Calculated properties

* amorphous InGaZnO4, O atom (bonded to 1 In, 1 Ga and 2 Zn; 3.85 Å from the defect) at an O vacancy holding two H (charge 0; as two H on metals; the missing O was bonded to 1 In and 2 Ga; nearest metals Ga at 2.0 Å, Ga at 2.0 Å, In at 2.4 Å, Zn at 2.9 Å and Zn at 3.0 Å): HSE06 on r2SCAN geometries (remark: such values missed their lab check; a learned potential made the glass) oxygen-17 quadrupolar coupling C_Q -2.47 MHz
* H-saturated Si(100)-(2×1) dimer surface, one H per dimer atom, reaction Si-H* + SiH2I2 → Si-SiH2I* + HI (ligand exchange on a hydrogen-ended surface), periodic surface cell, 1.18 nm²: r2SCAN+rVV10 (remark: not checked against measurements) activation barrier relative to the adsorbed state 1.55 eV, relative energy of the transition state (zero = separated reactants) 1.18 eV, reverse reaction barrier relative to the adsorbed product state 0.95 eV, max(Ej − Ei) over all states i and later states j of the reaction path, including the desorbed state 1.55 eV